{"formula": "Ta2O5", "sg": "Cmmm", "case": "(010) surface, 19.5 Å film", "xc": "PW91", "remark": "doubtful: it includes the strain energy of another functional's geometry", "specific surface energy [J/m²]": 0.5}
{"formula": "HfTiN2(1 1 0) surface", "sg": "P4/mmm", "case": "slab thickness = 6.6 Å", "xc": "DFT-PBEsol", "DOS near EF (about ±0.2 eV) [states/eV per atom]": 0.422}
{"formula": "GeSi3(11-20) surface", "sg": "P3m1", "case": "7.7 Å thick hydrogen-passivated film", "xc": "DFT-PBE", "VBM depth below vacuum [eV]": 4.9}
{"formula": "BiSbSeTe2", "sg": "R3m", "case": "sheet, 1 layer", "xc": "PET-OMat-S+D3(BJ) (machine-learned potential)", "heat of formation [eV atom⁻¹]": -0.2}
{"formula": "GaAlAs2", "case": "(11-20) film, about 10 Å thick ({110} on the underlying cubic axes), with Sb for the outermost As", "xc": "PBEsol+D3", "VBM depth below vacuum [eV]": 4.7}
{"formula": "Mg2ZnO3", "sg": "P-3m1", "case": "(10-10) surface, 5.1 Å film", "xc": "DFT (LDA)", "CBM depth below vacuum [eV]": 4.1}
{"formula": "YLuSi2O7", "sg": "C2", "xc": "DFT-PBEsol", "D_calc [g cm⁻³]": 5.130, "mean NN distance [Å]": 1.740, "cell length a [Å]": 6.798, "length of lattice vector b [Å]": 8.884, "length of lattice vector c [Å]": 4.732, "interaxial angle β in the conventional cell [deg]": 101.9}
{"formula": "Y4HfZrSi2O14", "sg": "Cm", "xc": "DFT-PBE", "CBM effective mass [m_e]": 0.50}